Simulation summary

* CoNiB2 in Amm2, #38: DFT-r2SCAN plasma frequency 3.17 eV, rms Fermi velocity 3.47 ×10⁵ m/s, resistivity times mean free path 19.4 ×10⁻¹⁶ Ω m², lowest plasma frequency 3.14 eV, highest plasma frequency 3.21 eV, resistivity times mean free path along best axis 19.2 ×10⁻¹⁶ Ω m²
* Rh2Bi3 in R-3c, #167: DFT-r2SCAN resistivity times mean free path along worst axis 34.3 ×10⁻¹⁶ Ω m²
* Cu2NiSn in Pmmn, #59: DFT-r2SCAN colour CIELAB (L*) 73, colour CIELAB (a*) 7, colour CIELAB (b*) -7, colour CIELAB (C*) 10
* BaCu2Sb2Se6 in P-1, #2: r2SCAN+rVV10 electrons per atom (filled shells, Ba 5p) 6.0, band centre from the valence band top (filled shells, Ba 5p) -13.00 eV, electrons per atom (filled shells, Cu 3d) 9.8, band centre from the valence band top (filled shells, Cu 3d) -1.86 eV, electrons per atom (filled shells, Sb 5s) 1.8, band centre from the valence band top (filled shells, Sb 5s) -8.76 eV